Calculated properties

Formula  Space group  System  Functional  Remark  Result
monoclinic Sc8Hf3TaN12  C2  -  r2SCAN+DMFT at 600 K with no U on the anions, paramagnetic, from the conductivity under 0.5 eV  -  plasma energy ħω_p from σ1(ω) below 0.5 eV in dynamical mean-field theory 5.64 eV
chalcopyrite MgSnAs2  I-42d  donors: 5, acceptors: 5, bias: 0.3  HSE06 with spin-orbit coupling  -  calculated excess of the smallest direct bandgap over the fundamental bandgap 0.00 eV; conduction-band density of states mass md* on the n-type side 0.13 m_0
hexagonal Pa3O8  P-62m  -  DFT-r2SCAN  the magnetic order is undecided  net magnetic moment μ 0.00 μB per atom
Be4TeO7  F-43m  -  DFT-r2SCAN  -  B0 201 GPa